Compound, Symmetry, experiment, Functional, Δn, Refractive index
Cs₃LaI₄Br₂, #81, -, "r2SCAN, of the electrons alone", 0.028, 1.805
TlInBr₂, #225, -, "r2SCAN, of the electrons alone, at long wavelengths", 0.000, 2.528
CsBi5S8, C2/m, -, "r2SCAN, of the electrons alone, at long wavelengths", 0.471, 3.049
KBiF₄, #123, -, "r2SCAN, of the electrons alone, at long wavelengths", 0.131, 1.622
Hg₂As₃Br, #15, -, "r2SCAN, of the electrons alone, at long wavelengths", 0.374, 3.423
Ti2O3(C2O4), P2/m, -, "r2SCAN, of the electrons alone, at long wavelengths", 0.287, 1.962
SnBrF, #63, -, "r2SCAN, of the electrons alone", 1.283, 2.461
Ga₂O₃, #160, "Ga2O3 (β, C2/m): refractive index = 1.9 (approximate, near infrared)", "r2SCAN, of the electrons alone", 0.056, 1.990
RaHfSeS2, Ima2, -, "r2SCAN, of the electrons alone, at long wavelengths", 0.027, 2.897
CaPbPoTe, #123, -, "r2SCAN, of the electrons alone, at long wavelengths", 0.756, 4.093
TlBaSe2, I-42m, -, "r2SCAN, of the electrons alone", 0.137, 2.892
olivine-type CaMgGeO₄, -, -, "r2SCAN, of the electrons alone, at long wavelengths", 0.040, 1.727
BaSr₃N₂Cl₂, #160, -, "r2SCAN, of the electrons alone", 0.120, 2.120
LiBiCl4, P-1, -, "r2SCAN, of the electrons alone, at long wavelengths", 0.133, 1.960
Tl2TeBr6, P4/mnc, -, "r2SCAN, of the electrons alone", 0.006, 2.269
TlScTe2, I4/mcm, -, "r2SCAN, of the electrons alone, at long wavelengths", 0.059, 3.120
hexagonal LaCl3, P63/m, refractive index = 1.9 (hexagonal), "r2SCAN, of the electrons alone, at long wavelengths", 0.077, 1.898
zircon-type NbBO₄, -, -, "r2SCAN, of the electrons alone, at long wavelengths", 0.018, 2.336
Th₂GeN₂Te₂, #166, -, "r2SCAN, of the electrons alone, at long wavelengths", 0.051, 3.559
SO3, P21/c, -, "r2SCAN, of the electrons alone, at long wavelengths", 0.115, 1.572
Ba₂LaN₂Cl, #7, -, "r2SCAN, of the electrons alone, at long wavelengths", 0.191, 2.399
Lu₂(CN₂)Cl₄, #12, -, "r2SCAN, of the electrons alone", 0.251, 1.691
BiAlWO₆, #149, -, "HSE06, of the electrons alone, at long wavelengths", 0.090, 2.260
LaBi₃S₆, #11, -, "r2SCAN, of the electrons alone, at long wavelengths", 0.391, 3.191